DFT results

| Crystal | System | Functional | Remark | Result |
|---|---|---|---|---|
| amorphous TiO2 with 4.1 OH per nm² | acetylacetone (enol) adsorbed, 1.46 nm² cell, gas at 10 Pa | transition-state theory on r2SCAN+rVV10 | not checked against measurements; one patch of a glass that a learned potential made | log10 θeq of the intact molecule at 250 °C, neglecting reactions -3.0 |
| amorphous Al2O3 surface with an OH density of 7.2 nm⁻² | H2O adsorbed on a full inhibitor layer of bis(dimethylamino)dimethylsilane (bound by SiMe2(NMe2)2 + H* → SiC4H12N* + C2H7N; 1.8 per nm²), A = 1.11 nm², P = 10 Pa | transition-state theory on rev-vdW-DF2//r2SCAN+rVV10 | r2SCAN+rVV10 missed its lab check on layers' densities and losses; one patch of a glass that a learned potential made; the slab has a lower form | log10 θeq of the intact molecule at 250 °C, neglecting reactions -6.5 |
| TiN (100), bare | tricarbonyl(trimethylenemethane)ruthenium adsorbed on a full inhibitor layer of ethanethiol (bound by EtSH → C2H5S* + ½ H2; 5.0 per nm²), A = 1.78 nm², P = 10 Pa | transition-state theory on rev-vdW-DF2//r2SCAN+rVV10 | not checked against measurements; its electronic state is in doubt; with estimated vibrations | log10 θeq of the intact molecule at 250 °C, neglecting reactions -11.0 |
| amorphous SiO2 surface with an OH density of 4.1 nm⁻² | H2 adsorbed on a full inhibitor layer of methanesulfonic acid (bound by MeSO3H + OH* → CH3SO3* + H2O; 3.4 per nm²), A = 1.45 nm², P = 10 Pa | transition-state theory on optB88-vdW//r2SCAN+rVV10 | r2SCAN+rVV10 missed its lab check on layers' densities and losses; one patch of a glass that a learned potential made; the slab has a lower form | log10 θeq of the intact molecule at 250 °C, neglecting reactions -7.0 |
| clean (0001) facet of Ru | H2 adsorbed on a full inhibitor layer of hexafluoroacetylacetone (enol) (bound by Hhfac → C5HO2F6* + ½ H2; 2.5 per nm²), A = 1.57 nm², P = 10 Pa | transition-state theory on optB88-vdW//r2SCAN+rVV10 | r2SCAN+rVV10 missed its lab check on layers' densities and losses; the adsorbed molecule has a nearly broken bond | log10 θeq of the intact molecule at 250 °C, neglecting reactions -8.9 |
| amorphous HfO2 surface with an OH density of 6.7 nm⁻² | dichlorobis(cyclopentadienyl)hafnium adsorbed on a full inhibitor layer of acetic acid (bound by AcOH + OH* → C2H3O2* + H2O; 6.7 per nm²), less one molecule per cell,, A = 1.19 nm², P = 10 Pa | transition-state theory on HSE06-D3(BJ)//r2SCAN+rVV10 | not checked against measurements; a better pose may have been missed; one patch of a glass that a learned potential made; with estimated vibrations | log10 θeq of the intact molecule at 250 °C, neglecting reactions -6.8 |
| clean (111) facet of Pt | HfCl4 adsorbed on a full inhibitor layer of trimethoxy(propyl)silane (bound by Si(nPr)(OMe)3 → SiC6H15O3* + ½ H2; 1.8 per nm²), less one molecule per cell,, A = 1.67 nm², P = 10 Pa | transition-state theory on r2SCAN+rVV10 | not checked against measurements; with estimated vibrations | log10 θeq of the intact molecule at 250 °C, neglecting reactions 0.0 |
| a-Si3N4 with 4.3 NH2/nm² and 4.3 NH/nm² | Mo(CO)6 adsorbed on a full inhibitor layer of 2,2,6,6-tetramethyl-3,5-heptanedione (enol) (bound by Hthd + NH2* → C11H19O2* + NH3; 1.7 per nm²), less one molecule per cell,, A = 1.16 nm², P = 10 Pa | transition-state theory on optB88-vdW//r2SCAN+rVV10 | not checked against measurements; one patch of a glass that a learned potential made; the reference layer relaxed to a lower form; the slab has a lower form; with estimated vibrations | log10 θeq of the intact molecule at 250 °C, neglecting reactions -5.2 |
| clean (111) facet of Cu | CF3C2H4SH adsorbed, A = 0.88 nm², P = 10 Pa | transition-state theory on optB88-vdW//r2SCAN+rVV10 | not checked against measurements | log10 θeq of the intact molecule at 250 °C, neglecting reactions -6.1 |
| clean (110) facet of Mo | MoCl5 adsorbed on a full inhibitor layer of pentanenitrile (bound by BuCN → C5H8N* + ½ H2; 2.6 per nm²), less one molecule per cell,, A = 1.54 nm², P = 10 Pa | transition-state theory on optB88-vdW//r2SCAN+rVV10 | not checked against measurements; with estimated vibrations | log10 θeq of the intact molecule at 400 °C, neglecting reactions 0.0 |
| hydroxylated (-111) surface of monoclinic ZrO2, with 4.5 bridging OH groups per nm² | (1-ethyl-1,4-cyclohexadiene)(ethylbenzene)ruthenium adsorbed, A = 1.33 nm², P = 10 Pa | transition-state theory on rev-vdW-DF2//r2SCAN+rVV10 | not checked against measurements | log10 θeq of the intact molecule at 250 °C, neglecting reactions -6.7 |
| amorphous InGaZnO4 surface with an OH density of 6.9 nm⁻² | HfCl4 adsorbed on a full inhibitor layer of aniline (bound by aniline + OH* → C6H6N* + H2O; 4.3 per nm²), less one molecule per cell,, A = 1.16 nm², P = 10 Pa | transition-state theory on HSE06-D3(BJ)//r2SCAN+rVV10 | not checked against measurements; one patch of a glass that a learned potential made; the slab has a lower form; with estimated vibrations | log10 θeq of the intact molecule at 250 °C, neglecting reactions -1.6 |
| clean (110) facet of W | methoxo(methyl)bis(methylcyclopentadienyl)hafnium adsorbed on a full inhibitor layer of pyridine (bound by pyridine → C5H4N* + ½ H2; 4.7 per nm²), less one molecule per cell,, A = 1.48 nm², P = 10 Pa | transition-state theory on optB88-vdW//r2SCAN+rVV10 | not checked against measurements; the reference layer relaxed to a lower form; with estimated vibrations | log10 θeq of the intact molecule at 250 °C, neglecting reactions -5.5 |
| amorphous WO3, OH coverage 4.1 nm⁻² (native WOx model) | MoO2Cl2 adsorbed on a full inhibitor layer of bis(dimethylamino)dimethylsilane (bound by SiMe2(NMe2)2 + 2 H* → SiC4H13N* + C2H7N; 2.0 per nm²), less one molecule per cell,, A = 1.46 nm², P = 10 Pa | transition-state theory on ωB97M-V//r2SCAN+rVV10 | not checked against measurements; one patch of a glass that a learned potential made; with estimated vibrations | log10 θeq of the intact molecule at 400 °C, neglecting reactions -5.0 |
| amorphous MoO3 slab with a surface OH density of 4.1 per nm², modeling the native oxide on molybdenum | HfCl4 adsorbed on a full inhibitor layer of butylphosphonic acid (bound by BuPO3H2 + OH* → PC4H10O3* + H2O; 3.4 per nm²), A = 1.46 nm², P = 10 Pa | transition-state theory on optB88-vdW//r2SCAN+rVV10 | not checked against measurements; a structure isn't fully relaxed; one patch of a glass that a learned potential made; with estimated vibrations | log10 θeq of the intact molecule at 250 °C, neglecting reactions -1.1 |